At the hybrid DFT (HSE06) level, K1 Li1 S3 Th1 [Cmcm, #63] shows a theoretical band gap of 3.72 eV.